Calculated properties

1. gas-phase dissociative electron attachment e⁻ + TiH(iPr)3 → TiH(iPr)2 + iPr⁻: B2GP-PLYP-D3(BJ)//ωB97X-D3(BJ) (remark: not checked against measurements) thermodynamic energy threshold E_thr at 0 K 2.86 eV
2. C interstitial near the SiO2/4H-SiC(1-100) interface, 0.6 Å deep in amorphous SiO2 measured from interface 2, +2 state with 1 C and 1 O neighbours, -2 state with 1 C and 2 Si neighbours: TASK (remark: one site in one model; one charge is only metastable; not converged with the cell's size; the same calculation in HSE06 missed its lab check) E(-1/-2) − EV in terms of the 4H-SiC valence band edge 3.01 eV
3. TaN (P-62m), Ir-for-N substitution, rich limits from the elemental reference phases or the onset of spontaneous vacancy formation, neglecting secondary compound phases: optB86b-vdW on r2SCAN geometries (remark: not checked against measurements; may not be converged with the cell's size) heat of solution of bulk iridium at the Ta-rich limit 5.38 eV, heat of solution of bulk iridium at the N-rich limit 8.06 eV
4. amorphous SiO2 surface with 4.1 OH nm⁻², etch step (*O)SiF3 + HF(g) + NH3(g) → *OH + NH3(g) + SiF4(g) (HF breaking the last Si-O back bond, with NH3 as the proton's relay; once the site has reacted with 1 HF), initial bond lengths at one Si site: Si–F 1.56, 1.57, 1.57 Å, Si–O 1.59 Å, cell area 1.45 nm²: RPBE//r2SCAN+rVV10 (remark: not checked against measurements; one patch of a glass that a learned potential made; one site of one small amorphous model; the product is barely a minimum; the surface is metastable, as it has a lower form) energy of the adsorbed products relative to the separated reactants, before desorption -0.48 eV
5. ordered AlSb0.75As0.25 (P-43m), B-for-Sb substitution, ordered alloy: DD-RSH-CAM (remark: not converged with the cell's size) photoluminescence linewidth at 300 K for recombination of a conduction-band electron with the defect in charge state -1 0.30 eV
6. NH2 on clean monoclinic WO3(001), intact molecule, surface coverage 0.92 nm^-2: RPBE-D3//r2SCAN+rVV10 (remark: not checked against measurements) energy of adsorption, negative when adsorption is favorable -0.93 eV
7. α-Al2O3 (R-3c), C on O's site next to N on O's site, in its lowest form at each charge: HSE (remark: not checked against measurements) minimum eigenvalue of the elastic dipole tensor P(q = -1), electron chemical potential at the VBM (positive for a defect that expands the host) -3.2 eV, intermediate principal double-force moment of the defect (elastic dipole, positive = expansive), charge -1, Fermi level at the top of the valence band 18.3 eV, largest principal value of the elastic dipole tensor in charge state -1 with the Fermi level at the VBM (positive for lattice expansion) 22.5 eV
8. Si2N2O with an amorphous structure, reaction Si-N + CH3OH → Si-OCH3 + H-N of one molecule with one Si-N bond, N bound to 3 Si is displaced from Si with 1 O and 3 N ligands, at a single representative 1.69 Å bond forming Si–N–Si angles of 90° and 156°: transition-state theory on r2SCAN+rVV10 (remark: not checked against measurements; a learned potential made the glass; other bonds change too; may be several orders of magnitude too high; the attacked bond doesn't fully break; no tunnelling or back reaction) common logarithm of the rate per bond in s⁻¹ at sorption equilibrium with 1 bar of gas at 25 °C -52.0